r²SCAN+rVV10 gives a neutral Si-on-Cu antisite in ScCu2Si (Cmcm) (32-atom cell) a density of states within about 0.4 eV of the Fermi energy of 0.307 states/eV per atom. PBEsol predicts that a neutral cobalt-site vacancy (site 2 of 2) in PtCo₂Ti (P4₂/mmc) (vs. pure elements, 32 atoms/cell) has an energy of formation of 1.9 eV. rigid-ion Morse (force field) gives a (10-11) slab of SrO (P6₃/mmc) (6.0-Å-thick slab) a surface energy of 0.8 J/m². TASK gives ordered Ga₀.₂Al₀.₈N (Immm) a harmonic average of the effective mass of holes over crystal directions of 0.666 m_e.